Calculated properties

| Compound | Symmetry | Theory | Remark | Result |
|---|---|---|---|---|
| ZrSn2 | No. 63 | MACE-MPA-0 (machine-learned potential) | without LO-TO splitting | top zone-centre optical mode 194 cm-1 |
| HgPbF6 | No. 148 | PBE0 | doubtful: it relaxed to a cell whose proportions differ from the given one's by over 8%; without LO-TO splitting | top zone-centre optical mode 556 cm-1 |
| Sc6NiPd2Zn3 | No. 65 | DFT (PBEsol) | - | B0 100 GPa |
| MoPt2Ni | No. 123 | SevenNet-l3i5 (machine-learned potential) | - | G_Hill 75.77 GPa; Young's modulus (Voigt–Reuss–Hill average) 202.0 GPa; C11 338.9 GPa; C12 117.5 GPa; C13 170.4 GPa; C33 232.1 GPa |